compound & case & method & remark & result \\
\hline
H-terminated (111) face of diamond, one H on every top C atom & ordered monolayer of the alkyne C6H10 (C-H* + R-C≡CH → C-CH=CHR*, R = butyl), 1-molecule cell, 4.56 molecules/nm² & rev-vdW-DF2 & not checked against measurements & average reaction energy per adsorbate (uncoated surface and gas as reference, negative = favourable) -1.52 eV; areal reaction energy ΔE/A (uncoated surface and gas as reference, ΔE < 0 favorable) -6.9 eV/nm² \\
bare monoclinic HfO2(001) & ordered monolayer of the phosphonic acid C6H2F5O3P (R-PO(OH)2 → RPO3H* + H*, R = pentafluorophenyl, H* on a surface anion), 1.9 molecules per nm², 1 per cell & r2SCAN+rVV10 on rev-vdW-DF2 geometries & not checked against measurements; the surface may rebuild to a lower form; protons moved, so the layer isn't quite the equation's product; includes a rearrangement of the surface; the reference surface relaxed to a lower form & average reaction energy per adsorbate (uncoated surface and gas as reference, negative = favourable) -5.06 eV \\
bare rutile SnO2(110) & ordered monolayer of the carboxylic acid C12H24O3 (R-COOH → RCOO* + H*, R = 11-hydroxyundecyl, H* on a surface anion), 4.66 molecules per nm², 2 per cell & rev-vdW-DF2 & not checked against measurements; sensitive to the slab's thickness; not every molecule is bonded to the surface; protons moved, so the layer isn't quite the equation's product & average reaction energy per adsorbate (uncoated surface and gas as reference, negative = favourable) -2.78 eV; areal reaction energy ΔE/A (uncoated surface and gas as reference, ΔE < 0 favorable) -13.0 eV/nm² \\
Au(111) (clean surface) & ordered monolayer of the sulfonic acid C8H18O3S (R-SO3H → RSO3* + ½ H2, R = octyl), 2-molecule cell, 3.92 molecules/nm² & rev-vdW-DF2 & not checked against measurements; without the herringbone reconstruction & average reaction energy per adsorbate (uncoated surface and gas as reference, negative = favourable) -0.68 eV; areal reaction energy ΔE/A (uncoated surface and gas as reference, ΔE < 0 favorable) -2.7 eV/nm²; work function of the surface without the monolayer 5.49 eV \\
clean (110) facet of RuAl & ordered monolayer of the alkyne C20H38 (R-C≡CH → RCC* + ½ H2, R = octadecyl), 1-molecule cell, 3.99 molecules/nm² & optB88-vdW on rev-vdW-DF2 geometries & not checked against measurements; r2SCAN+rVV10's magnetism here may be an artefact & average reaction energy per adsorbate (uncoated surface and gas as reference, negative = favourable) -4.15 eV \\
Al(111) (clean surface) & ordered monolayer of the phosphonic acid C11H25O3P (R-PO(OH)2 → RPO3H* + ½ H2, R = undecyl), 1-molecule cell, 3.63 molecules/nm² & rev-vdW-DF2 & not checked against measurements; a thicker slab binds a little more weakly & average reaction energy per adsorbate (uncoated surface and gas as reference, negative = favourable) -3.34 eV; areal reaction energy ΔE/A (uncoated surface and gas as reference, ΔE < 0 favorable) -12.1 eV/nm² \\
bare Ti(0001) & ordered monolayer of the carboxylic acid C11H5F17O2 (R-COOH → RCOO* + ½ H2, R = 1H,1H,2H,2H-perfluorodecyl), 3.37 molecules per nm², 1 per cell & rev-vdW-DF2 & not checked against measurements; r2SCAN+rVV10's magnetism here may be an artefact; a carboxylate has bent over, and binds through its carbon too; without spin, though the layer may be magnetic & average reaction energy per adsorbate (uncoated surface and gas as reference, negative = favourable) -5.61 eV; areal reaction energy ΔE/A (uncoated surface and gas as reference, ΔE < 0 favorable) -18.9 eV/nm² \\
bare TiN(100) & ordered monolayer of the alkyne C20H38 (R-C≡CH → RCC* + ½ H2, R = octadecyl), 3.74 molecules per nm², 1 per cell & optB88-vdW on rev-vdW-DF2 geometries & not checked against measurements & average reaction energy per adsorbate (uncoated surface and gas as reference, negative = favourable) -2.50 eV \\
bare Rh(111) & ordered monolayer of the carboxylic acid C7HF5O2 (R-COOH → RCOO* + ½ H2, R = pentafluorophenyl), 2.68 molecules per nm², 1 per cell & rev-vdW-DF2 & not checked against measurements & average reaction energy per adsorbate (uncoated surface and gas as reference, negative = favourable) -1.20 eV; areal reaction energy ΔE/A (uncoated surface and gas as reference, ΔE < 0 favorable) -3.2 eV/nm²; work function of the surface without the monolayer 5.45 eV \\
clean wurtzite ZnO(10-10) slab & ordered monolayer of the thiol C6H6S (R-SH → RS* + H*, R = phenyl, H* on a surface anion), 2-molecule cell, 3.98 molecules/nm² & r2SCAN+rVV10 on rev-vdW-DF2 geometries & not checked against measurements & average reaction energy per adsorbate (uncoated surface and gas as reference, negative = favourable) -2.31 eV \\
bare GaN(10-10) & ordered monolayer of the phosphonic acid C12H27O3P (R-PO(OH)2 → RPO3H* + H*, R = dodecyl, H* on a surface anion), 3.04 molecules per nm², 1 per cell & rev-vdW-DF2 & not checked against measurements; protons moved, so the layer isn't quite the equation's product & average reaction energy per adsorbate (uncoated surface and gas as reference, negative = favourable) -6.00 eV; areal reaction energy ΔE/A (uncoated surface and gas as reference, ΔE < 0 favorable) -18.2 eV/nm² \\
bare Ta(110) & ordered monolayer of the sulfonic acid C4H10O3S (R-SO3H → RSO3* + ½ H2, R = butyl), 3.72 molecules per nm², 2 per cell & r2SCAN+rVV10 on rev-vdW-DF2 geometries & not checked against measurements & average reaction energy per adsorbate (uncoated surface and gas as reference, negative = favourable) -3.02 eV; work function of the surface without the monolayer 5.02 eV \\
bare NiAl(110) & ordered monolayer of the carboxylic acid C7HF5O2 (R-COOH → RCOO* + ½ H2, R = pentafluorophenyl), 3.46 molecules per nm², 2 per cell & r2SCAN+rVV10 on rev-vdW-DF2 geometries & not checked against measurements & average reaction energy per adsorbate (uncoated surface and gas as reference, negative = favourable) -1.98 eV; work function of the surface without the monolayer 4.88 eV \\
Ni(111) (clean surface) & ordered monolayer of the alcohol C8H18O (R-OH → RO* + ½ H2, R = octyl), 1-molecule cell, 4.81 molecules/nm² & r2SCAN+rVV10 on rev-vdW-DF2 geometries & not checked against measurements & average reaction energy per adsorbate (uncoated surface and gas as reference, negative = favourable) -1.54 eV; work function of the surface without the monolayer 5.00 eV \\
bare Re(0001) & ordered monolayer of the carboxylic acid C13H26O2 (R-COOH → RCOO* + ½ H2, R = dodecyl), 3.81 molecules per nm², 1 per cell & optB88-vdW on rev-vdW-DF2 geometries & not checked against measurements & average reaction energy per adsorbate (uncoated surface and gas as reference, negative = favourable) -2.85 eV \\
bare rutile TiO2(110) & ordered monolayer of the carboxylic acid C3H6O2 (R-COOH → RCOO* + H*, R = ethyl, H* on a surface anion), 2.61 molecules per nm², 1 per cell & r2SCAN+rVV10 on rev-vdW-DF2 geometries & not checked against measurements; sensitive to the slab's thickness & average reaction energy per adsorbate (uncoated surface and gas as reference, negative = favourable) -2.09 eV \\